DFT results

Compound; Symmetry; System; Method; Result
Cs2Cu3SnF12; P21/c; Mössbauer signal from 119Sn nuclei; r²SCAN; "Sn isomer shift relative to CaSnO3 or SnO2 -0.22 mm/s; quadrupolar splitting for Sn -0.19 mm/s; V_zz(Sn) 2.23 ×10²¹ V/m²; (V_xx − V_yy)/V_zz at the Sn site 0.25"
CuReO3F2; P21/m; -; r²SCAN; volume 13.0 Å^3/atom